- Re₆IrPt in P-6m2: r²SCAN shear modulus μ 216 GPa, elastic modulus (E) 541 GPa
- ScMgAl₂ in P4₂/mmc: r2SCAN+rVV10 shear modulus μ 64 GPa, elastic modulus (E) 151 GPa
- CsFe₄Te₄ in Cmmm: r²SCAN shear modulus μ 11 GPa, elastic modulus (E) 27 GPa
- Sn2SeS in Pmn21: r²SCAN shear modulus μ 17 GPa, elastic modulus (E) 41 GPa
- ordered WTe₀.₅S₁.₅ in R3m: r2SCAN+rVV10 shear modulus μ 35 GPa, elastic modulus (E) 85 GPa
- SnNb₆Se₈ in P-3: r²SCAN shear modulus μ 53 GPa, elastic modulus (E) 133 GPa
- Sr3AgHBrF3 in Pmmn: r²SCAN shear modulus μ 22 GPa, elastic modulus (E) 57 GPa
- ordered HfTe₀.₅Se₀.₅ in P-6m2: r2SCAN+rVV10 shear modulus μ 74 GPa, elastic modulus (E) 185 GPa
- ScHS in P2₁3: r²SCAN shear modulus μ 43 GPa, elastic modulus (E) 107 GPa
- Ag2MgSnSe4 in I-4: r²SCAN shear modulus μ 13 GPa, elastic modulus (E) 36 GPa
- AcCdGa3 in I-4m2: r²SCAN shear modulus μ 38 GPa, elastic modulus (E) 96 GPa
- Be8BC3 in Pm-3m: r²SCAN shear modulus μ 193 GPa, elastic modulus (E) 432 GPa